MgCdHgSe3 [Imm2] / PET-MAD-S 1.6 (machine-learned potential) / polycrystalline shear modulus in the Voigt-Reuss-Hill approximation: 15.62 GPa / isotropic Young's modulus in the Voigt–Reuss–Hill (VRH) scheme: 42.19 GPa / Hill-averaged Poisson ratio: 0.351 / longitudinal acoustic velocity (polycrystalline average): 3.476 km s⁻¹ / transverse sound velocity vt of the polycrystalline aggregate: 1.667 km s⁻¹ / elastic-constant Debye temperature TD: 183.2 K